With rev-vdW-DF2, we obtain for the band of the Si-H stretch of SiH bonded to two Cl and Si (one mode per cell) at the reacting site after the step SiH2Cl2(g) → SiHCl2* + H* (at two bonded surface atoms (bare Si and bare Si)) on otherwise H-terminated Si(110) (computational cell 1.3 nm² in area) (remark: not checked against measurements; the product may have lower forms) an infrared intensity I_⊥ (per cell, field perpendicular to the surface plane) of 0.1 km/mol.
Calculations on the band of the antisymmetric deformation of CH3 bonded to N (mixed with the umbrella of CH3 bonded to N; the highest in wavenumber of 3 such; one mode per cell) at the reacting site after the step SiMe3(NMe2) → SiMe3* + NMe2* on Ru(0001), with a quarter layer of O in hcp hollows (2×2) (1.0 nm² cell) with rev-vdW-DF2 (remark: not checked against measurements; the product may have lower forms) yield an infrared intensity I_⊥ (per cell, field perpendicular to the surface plane) of 0.0 km/mol.
Calculations on the band of the bend of OH bonded to Si (mixed with the Si-O stretch of OH bonded to Si; motion of the slab's own bonds; the 3rd highest in wavenumber of 3 such; 2 modes per cell) at the reacting site before the step O-H* + SiMe3(OMe) → O-SiMe2(OMe)* + CH4 on amorphous SiO2 surface with 4.1 OH groups per nm² (computational cell 1.5 nm² in area) with r²SCAN+rVV10 (remark: not checked against measurements; one small patch, and a learned potential made the glass) yield an infrared intensity I_⊥ (per cell, field perpendicular to the surface plane) of 83 km/mol.
Calculations on the band of the O-H stretch of hydrogen-bonded OH bonded to Ga and In (one mode per cell) at the reacting site before the step O-GaMe2* + H2O → O-GaMe(OH)* + CH4 (earlier: GaMe3 binds at O-H and loses Me as CH4) on amorphous InGaZnO4 surface with 6.9 OH groups per nm² (computational cell 1.2 nm² in area) with DFT-PBEsol (remark: not checked against measurements; one small patch, and a learned potential made the glass; noisy force constants) yield an infrared intensity I_⊥ (per cell, field perpendicular to the surface plane) of 5.9 km/mol.
With rev-vdW-DF2, we obtain for the band of the antisymmetric C-H stretch of CH2 bonded to C and Ir (one mode per cell) at the reacting site after the step ZnEt2 → ZnEt* + Et* on clean Ir(111) (computational cell 1.0 nm² in area) (remark: not checked against measurements; the product may have lower forms) an infrared intensity I_⊥ (per cell, field perpendicular to the surface plane) of 0.0 km/mol.
Calculations on the band of the O-H stretch of hydrogen-bonded OH bonded to two Hf (3 modes per cell) at the reacting site before the step O-H* + TaCl5 → O-TaCl4* + HCl on hydroxylated monoclinic HfO2(-111), with 2.3 terminal OH and 2.3 bridging OH per nm² (1.3 nm² cell) with DFT-PBEsol (remark: not checked against measurements; rough, from few k-points) yield a sum of the two in-plane components of the infrared intensity per cell of 7500 km/mol.
Calculations on the band of the antisymmetric C-H stretch of CH3 bonded to Si (6 modes per cell) at the reacting site before the step O-SiMe3* + Al2Me6 → O-Al2Me5* + SiMe4 (earlier: SiMe3(NMe2) binds at O-H and loses NMe2 as HNMe2) on hydroxylated alpha-Al2O3 (0001) carrying 15.3 × 10¹⁴ bridging OH/cm² (computational cell 1.4 nm² in area) with DFT-PBEsol (remark: not checked against measurements) yield an infrared intensity I_⊥ (per cell, field perpendicular to the surface plane) of 20 km/mol.
Calculations on the band of the rock of CH3 bonded to Si (mixed with the wag of NH2 bonded to Si; the 4th highest in wavenumber of 4 such; one mode per cell) at the reacting site after the step N-H* + SiMe3(NMe2) → N-SiMe3* + HNMe2 on a-Si3N4 with 4.3 NH2 sites/nm² and 4.3 NH sites/nm² (computational cell 1.2 nm² in area) with rev-vdW-DF2 (remark: not checked against measurements; one small patch, and a learned potential made the glass; the product may have lower forms) yield an infrared intensity I_⊥ (per cell, field perpendicular to the surface plane) of 1.4 km/mol.
With DFT-PBEsol, we obtain for the band of the symmetric Mo-Cl stretch of Cl bonded to Cu and Mo (one mode per cell) at the reacting site after the step MoOCl4 → MoOCl3* + Cl* on bare Cu(111) (0.9 nm² cell) (remark: not checked against measurements; the product may have lower forms) an infrared intensity I_⊥ (per cell, field perpendicular to the surface plane) of 2.1 km/mol.
With rev-vdW-DF2, we obtain for the band of the symmetric N-C stretch of CH3 bonded to N (the higher in wavenumber of 2 such; 3 modes per cell) at the reacting site after the step Hf(NMe2)4 → Hf(NMe2)3* + NMe2* on clean p(2×2)-reconstructed Ge(100) surface with asymmetric dimers (computational cell 1.3 nm² in area) (remark: not checked against measurements; the product may have lower forms) an infrared intensity I_⊥ (per cell, field perpendicular to the surface plane) of 46 km/mol.
Calculations on the band of the Si-C stretch of CH3 bonded to Si (one mode per cell) at the reacting site after the step SiMe3(NMe2) → SiMe3* + NMe2* on bare Mo(110) (1.1 nm² cell) with DFT-PBEsol (remark: not checked against measurements; the product may have lower forms) yield an infrared intensity I_⊥ (per cell, field perpendicular to the surface plane) of 2.3 km/mol.
With DFT-PBEsol, we obtain for the band of the symmetric C-H stretch of CH3 bonded to Si (3 modes per cell) at the reacting site after the step O-H* + SiMe3(NMe2) → O-SiMe3* + HNMe2 on hydroxylated (0001) surface of hexagonal La2O3 with 10.0 OH groups per square nanometer (computational cell 1.2 nm² in area) (remark: not checked against measurements; one of several forms of this termination; the product may have lower forms) an infrared intensity I_⊥ (per cell, field perpendicular to the surface plane) of 2.1 km/mol.
Calculations on the band of the antisymmetric S-H stretch of hydrogen-bonded SH2 bonded to Zn (one mode per cell) at the reacting site after the step S-H* + MoO2Cl2 → S-MoO2Cl* + HCl on zinc-blende ZnS(110), with one H2S for each top Zn, a third of them split into SH and H (1.2 nm² cell) with rev-vdW-DF2 (remark: not checked against measurements; the product may have lower forms) yield an infrared intensity I_⊥ (per cell, field perpendicular to the surface plane) of 13 km/mol.
With rev-vdW-DF2, we obtain for the band of the rock of CH3 bonded to N (the highest in wavenumber of 3 such; one mode per cell) at the reacting site after the step SiMe3(NMe2) → SiMe3* + NMe2* on (2×1)-O on W(110), 0.5 ML, threefold hollow adsorption (computational cell 1.1 nm² in area) (remark: not checked against measurements; the product may have lower forms) an infrared intensity I_⊥ (per cell, field perpendicular to the surface plane) of 2.1 km/mol.
With r²SCAN+rVV10, we obtain for the band of the O-H stretch of weakly hydrogen-bonded OH bonded to Si (2 modes per cell) at the reacting site after the step O-H* + HfCl4 → O-HfCl3* + HCl on Si0.5Ge0.5(100) with OH on the Si atom and H on the Ge atom of every dimer, alternating sides along the row (computational cell 1.2 nm² in area) (remark: not checked against measurements; one random arrangement of the alloy; the product may have lower forms) an infrared intensity I_⊥ (per cell, field perpendicular to the surface plane) of 69 km/mol.
Calculations on the band of the Al-N stretch of NH2 bonded to Al (4 modes per cell) at the reacting site after the step N-H* + N-Hf(NH2)3* → (N)2Hf(NH2)2* + NH3 (earlier: HfCl4 binds at N-H and loses Cl as HCl, then NH3 replaces the grafted group's Cl with NH2, releasing HCl (three times)) on saturated AlN(10-10) with one Al–NH2 bond per topmost Al and one N–H bond per topmost N (computational cell 0.9 nm² in area) with DFT-PBEsol (remark: not checked against measurements; the product may have lower forms) yield an infrared intensity I_⊥ (per cell, field perpendicular to the surface plane) of 53 km/mol.
Calculations on the band of the in-plane vibration of H bonded to three Rh (the lower in wavenumber of 2 such; one mode per cell) at the reacting site before the step SiH3* → SiH2* + H* (earlier: SiH4 dissociates at its bond to H) on clean Rh(111) (computational cell 1.0 nm² in area) with r²SCAN+rVV10 (remark: not checked against measurements; two H had left the Si atom beforehand, which the equation doesn't show) yield an infrared intensity I_⊥ (per cell, field perpendicular to the surface plane) of 0.0 km/mol.
With r²SCAN+rVV10, we obtain for the band of the antisymmetric deformation of CH3 bonded to N (mixed with the umbrella of CH3 bonded to N; 12 modes per cell) at the reacting site after the step C-H* + Hf(NMe2)4 → C-Hf(NMe2)3* + HNMe2 on diamond (111) face with all top-layer carbon atoms singly terminated by hydrogen (computational cell 0.9 nm² in area) (remark: not checked against measurements; the product may have lower forms) an infrared intensity I_⊥ (per cell, field perpendicular to the surface plane) of 18 km/mol.
With DFT-PBEsol, we obtain for the band of the Hf-O stretch of O bonded to Hf and Zr (one mode per cell) at the reacting site before the step O-HfCl3* + H2O → O-HfCl2(OH)* + HCl (earlier: HfCl4 binds at O-H and loses Cl as HCl) on ZrO2(-111) (monoclinic, hydroxylated, 4.5 bridging OH/nm²) (computational cell 1.3 nm² in area) (remark: not checked against measurements; rough, from few k-points) a sum of the two in-plane components of the infrared intensity per cell of 570 km/mol.